Computed values

When Al2As3B3Sb2 [Imm2] (at 8 GPa) is calculated with HISS (remark: doubtful), the calculated Eg^dir is 0.200 eV.